DFT results

α-cristobalite SiO₂(101) with 4.9 single Si-OH groups per nm², reaction O-VO(OiPr)2* + H → O-VO(OiPr)* + iPrOH (ligand's removal by a hydrogen atom; following O-H* + VO(OiPr)3 → O-VO(OiPr)2* + iPrOH; the grafted V is bonded to one O of the surface), 1.63 nm² surface cell by transition-state theory on r2SCAN+rVV10 (remark: not checked against measurements) => log10 of the reaction rate per free site in s⁻¹ from the gas at 1 Torr and 100 °C 3.4, log10 of the reaction rate per free site in s⁻¹ from the gas at 1 Torr and 200 °C 3.8, log10 of the reaction rate per free site in s⁻¹ from the gas at 1 Torr and 300 °C 4.1, log10 of the reaction rate per free site in s⁻¹ from the gas at 1 Torr and 400 °C 4.2